Simulation summary

When the band of the rock of CH3 bonded to C (mixed with the O-C stretch of CH2 bonded to C and O; C-C stretch of CH3 bonded to C; the 2nd highest in wavenumber of 3 such; one mode per cell) at the reacting site after the step O-H* + Hf(OEt)4 → O-Hf(OEt)3* + EtOH on low-cristobalite SiO₂(101) (single-silanol coverage: 4.9 nm⁻²) (A_cell = 1.6 nm²) is calculated with r2SCAN+rVV10 (remark: the product may have lower forms), the participation of the named motion in the band is 56 %.